PBEsol on HSE06 geometries run on monoclinic HfO₂, vacancy on the O sublattice adjacent to interstitial H, charge -2, spin 1/2, on the O site with 4 Hf at a mean 2.20 Å, about C1 symmetry, nucleus: Hf with 1 H at 1.96 Å and 6 O at 2.10 to 2.31 Å, 3.22 Å from the atom with the most spin (remark: hardly checked against measurements for such a metal; the orbital term is left out, and may be large; the isotropic part lacks core polarization) finished: ¹⁷⁷Hf isotropic hyperfine parameter a_iso = 9.93 MHz, ¹⁷⁷Hf anisotropic hyperfine parameter b (A∥ = a + 2b) = 5.10 MHz